LaBeSiH (P4/nmm) | r²SCAN | magnetization M 0.00 μ_B/atom
BaNb2O4 (Pbcm, orthorhombic) | r²SCAN | magnetization M 0.00 μ_B/atom
LiAlC (P63mc, hexagonal) | r²SCAN | magnetization M 0.00 μ_B/atom
Y2HgS4 (Fd-3m, cubic) | r²SCAN | magnetization M 0.00 μ_B/atom
YRu2 (P63/mmc, hexagonal) | GGA-PBE | magnetization M 0.00 μ_B/atom
Zn2Pt3O8 (C2/m, monoclinic) | r²SCAN | magnetization M 0.00 μ_B/atom
Li2Cd2Zn (R-3m, rhombohedral) | GGA-PBEsol | magnetization M 0.00 μ_B/atom
cubic GeTe | r²SCAN | magnetization M 0.00 μ_B/atom
ThRuH3 (Pm-3m, cubic) | GGA-PBE | magnetization M 0.00 μ_B/atom
ZrTiSe4 (P2/c) | r2SCAN+rVV10 | magnetization M 0.00 μ_B/atom
LaNi2 (I4/mmm, tetragonal) | GGA-PBE | magnetization M 0.00 μ_B/atom
HoScB4 (Pmmm, orthorhombic) | r²SCAN (remark: 4f moments left out) | magnetization M 0.00 μ_B/atom
HfTa8 (I4/mmm) | r²SCAN | magnetization M 0.00 μ_B/atom
Mg2InS2Br3 (C2/m) | r²SCAN | magnetization M 0.00 μ_B/atom
KLaSiS4 (P21) | r2SCAN+rVV10 | magnetization M 0.00 μ_B/atom
TiPdB (Cmcm, orthorhombic) | r²SCAN | magnetization M 0.00 μ_B/atom
BaY2Te4 (Pnma) | r2SCAN+rVV10 | magnetization M 0.00 μ_B/atom
Ba2HfSnO6 (Fm-3m, cubic) | GGA-PBEsol | magnetization M 0.00 μ_B/atom
ScNbSnB2 (P3m1) | r²SCAN | magnetization M 0.00 μ_B/atom
K2PtH6 (Fm-3m) | r2SCAN+rVV10 | magnetization M 0.00 μ_B/atom
TcRh2 (P-3m1, trigonal) | r²SCAN | magnetization M 0.00 μ_B/atom
LuSiS (P4/nmm, tetragonal) | r²SCAN | magnetization M 0.00 μ_B/atom
ZrNb5 (P4/mmm, tetragonal) | r²SCAN | magnetization M 0.00 μ_B/atom
ICl (Aem2, orthorhombic) | r2SCAN+D4 | magnetization M 0.00 μ_B/atom